First-principles data

formula	symmetry	case	method	remark	result
Os8Y3B6	Fmmm, #69	crystal structure from r²SCAN, cell edges a, b, c in order of increasing length	HSE	-	G/A (ballistic) across (111) 0.431 ×10¹⁵ S/m²
Si	Fd-3m, #227	mode I cleavage on (111), cut across the 2.36 Å interlayer gap	r²SCAN	-	rigid-body separation energy E_sep at a crack opening of 1.4 Å 2.521 J/m^2; rigid-body separation energy E_sep at a crack opening of 1.9 Å 2.934 J/m^2; rigid-body separation energy E_sep at a crack opening of 2.6 Å 3.120 J/m^2; rigid-body separation energy E_sep at a crack opening of 3.6 Å 3.182 J/m^2; unrelaxed W_sep at large separation 3.196 J/m^2
one excess Ir atom in hydrogenated a-SiCN at 39 at.% H	-	+3 charge state, Fermi level at the middle of the gap, averaged over supercells using the most stable site in each	DD-PBE0 on r²SCAN geometries	not checked against measurements; the glass is a bond-switching model; the glass settled further in some cells	E_sol (ref. free Ir atom) 0.08 eV
reaction MoO2(acac)* → MoO(acac)* + O* on Mo(110)	-	acac: acetylacetonate	harmonic transition-state theory on r²SCAN+rVV10//rev-vdW-DF2	the same calculation in rev-vdW-DF2 missed its lab check on barriers; the barrier may be too low, as DFT didn't follow the whole path	log10 kf(200 °C) in s⁻¹ 9.6; log10 kf(300 °C) in s⁻¹ 10.2; log10 kf(400 °C) in s⁻¹ 10.7; log10 of the reverse rate constant in s⁻¹ at 300 °C, per site at unit coverages 1.6